First-principles data

dissociative ionization of gaseous Pt(CO)₃(NH₃) by electron impact to give Pt(CO)₂(NH₃) + CO⁺ + 2 e⁻ by B2GP-PLYP-D3(BJ)//ωB97X-D3(BJ) (remark: not checked against measurements) -> thermochemical onset at 0 K 14.79 eV
monoclinic HfO₂, Br at the O position (BrO), 3-fold Hf-coordinated O site, mean distance 2.08 Å, total magnetic moment 0 μB for q = +3 and 1 μB for q = +2 by DD-r2SCAN (remark: it has rearranged away from the named sites; a lower electronic state was found; one charge is never the lowest (negative U); from an extrapolated curve; such barriers missed their lab check, and real ones can be far lower) -> classical electron capture barrier at charge +3 from the configuration coordinate diagram 0.41 eV
lithium- and gallium-codoped wurtzite ZnO, with 4.17% and 4.17% of cation sites occupied, respectively, fully relaxed, single Zn₄₄Li₂Ga₂O₄₈ SQS by r2SCAN+rVV10 -> effective number of nearest neighbors of Zn 4.0, mean Zn bond length 1.965 Å, effective number of nearest neighbors of Li 4.0, mean Li bond length 1.962 Å, effective number of nearest neighbors of Ga 4.0, mean Ga bond length 1.863 Å
Cu (Fm3̄m), O–vacancy complex by r2SCAN meta-GGA (remark: not checked against measurements) -> log10 of the vacancy-to-host-atom ratio at which half of the oxygen is trapped at 100 °C -13.5, log10 of the vacancy-to-host-atom ratio at which half of the oxygen is trapped at 400 °C -8.0, log10 of the vacancy-to-host-atom ratio at which half of the oxygen is trapped at 800 °C -5.5
gas-phase reaction AlH3 → AlH + H2 by transition-state theory on ωB97M(2)//PBE0-D3(BJ) (remark: not checked against measurements) -> log10 of the HPL rate constant k∞ in s⁻¹ at 200 °C -17.3, log10 of the HPL rate constant k∞ in s⁻¹ at 300 °C -11.7, log10 of the HPL rate constant k∞ in s⁻¹ at 400 °C -7.9
adsorbed Al(CH₃CH(CH₃)O)Cl₂ on γ-TiAl(110) with Al termination by rev-vdW-DF2 (remark: this method missed its lab check on binding energies) -> adsorption Gibbs free energy ΔG_ads(T, p) at T = 200 °C and p = 10 Pa, harmonic approximation -1.17 eV, adsorption Gibbs free energy ΔG_ads(T, p) at T = 300 °C and p = 10 Pa, harmonic approximation -0.88 eV, adsorption Gibbs free energy ΔG_ads(T, p) at T = 400 °C and p = 10 Pa, harmonic approximation -0.60 eV
gas-phase reaction Al(CH3CH(CH2)CH3)2Cp → AlCp + CH3CH(CH3)CH2CH2CH(CH3)CH3 by ωB97M(2)//PBE0-D3(BJ) (remark: not checked against measurements) -> reaction enthalpy at 298 K 20.8 kJ mol⁻¹
fluorinated (010)-oriented beta-phase Ga₂O₃, fluorine areal density 11.6×10¹⁴ cm⁻², reaction Ga* + 3 F* + 2 SiBr4(g) → Ga vacancy + GaFBr2(g) + 2 SiFBr3(g) at a top Ga atom (originally bonded to 3 F and 2 O), surface area of 1.37 nm² per cell by rev-vdW-DF2//r2SCAN+rVV10 (remark: r2SCAN+rVV10 missed its lab check on which materials etch; the surface is metastable, as it has a lower form) -> overall reaction energy per removed atom 1.96 eV
diamond cubic Si (Fd-3m), interstitial Zr, charge +2, spin 1, about C3v symmetry, nucleus: Si with 4 Si at 2.32 to 2.46 Å and 1 Zr at 2.57 Å, 2.57 Å from the atom with the most spin by PBEsol on HSE06 geometries (remark: the isotropic part lacks core polarization) -> ²⁹Si isotropic hf coupling (A_xx + A_yy + A_zz)/3 1.92 MHz, b(²⁹Si) (A∥ = a + 2b) 0.99 MHz
cleavage of the Si–C bond in Si(OH)₂F-CH₂SiH₃ (model cluster for SiC or SiCO) by aqueous F⁻, with 3 extra explicit water molecules and 1 M etchant, via an associative route by ωB97M-V/C-PCM//B3LYP-D4 (remark: this method missed its lab check) -> ΔG‡ at 25 °C (maximum rise in G from the reactants or any prior minimum) 132.7 kJ mol⁻¹, per-bond log10 TST rate (rate in s⁻¹) for 1 M etchant at T = 25 °C -10.4
a-SiO₂ with an OH site density of 4.1 sites/nm², reaction O-H* + Hf(MeCp)2Me(OMe) → O-Hf(MeCp)2Me* + MeOH (Hf(MeCp)2Me(OMe) = methoxo(methyl)bis(methylcyclopentadienyl)hafnium) at a full inhibitor layer of trimethoxy(propyl)silane (bound by Si(nPr)(OMe)3 + H* → SiC5H13O2* + CH4O; 2.8 per nm²), 1.45 nm² surface unit cell, gas-phase pressure of 10 Pa by transition-state theory on ωB97M-V//r2SCAN+rVV10 (remark: not checked against measurements; from a constrained structure, not a true saddle; one patch of a glass that a learned potential made; the slab has a lower form; with estimated vibrations) -> log k (base 10, k in s⁻¹) for the surface reaction from the adsorbed state at 250 °C -27.8
RhCl(CO)₂* dissociation to Rh(CO)₂* + Cl* on Si-terminated RhSi(011), a MnP-type structure indexed with b < a < c by RPBE//rev-vdW-DF2 (remark: this method puts whole depositions too far uphill) -> ΔE of reaction with adsorbates at infinite separation -0.94 eV